Simulation summary

## InGeGaTe3 [P3m1]
r²SCAN results
D(E) averaged from about 0.2 eV below to about 0.2 eV above EF: 0.393 states/eV per atom